Calculated properties

compound	symmetry	case	functional	electron affinity [eV]
(001) AgPbAsS$_{3}$ surface	#14	7.3 Å film	WC	3.66
(110) Cd$_{2}$SPo surface	#122	4.4 Å film	HSEsol	3.38